V2Ir3Al in P4/mmm was studied in HISS, where its density of states within about 0.4 eV of the Fermi energy equals 0.510 states/eV per atom.